Computed values

compound & space group & method & shear modulus [GPa] & Young's modulus [GPa] \\
\hline
Ti2Ni3Zn & P-3m1 & DFT-r2SCAN & 58 & 155 \\
orthorhombic CdGa2O4 (cadmium gallate) & Pnma, orthorhombic & DFT-r2SCAN & 82 & 217 \\
tetragonal CsIr2Sb2 & I4/mmm, tetragonal & r²SCAN+rVV10 & 34 & 83 \\
orthorhombic YMg3Ga2 & Immm, orthorhombic & DFT-r2SCAN & 36 & 89 \\
hexagonal GeSb4Te7 & P-3m1 & r²SCAN+D4 & 21 & 52 \\
orthorhombic Hf2Sn & Pnma, orthorhombic & DFT-r2SCAN & 57 & 148 \\
orthorhombic TiMo & Cmmm, orthorhombic & DFT-r2SCAN & 42 & 117 \\
ordered chalcopyrite zinc tin phosphide & - & DFT-r2SCAN & 44 & 109 \\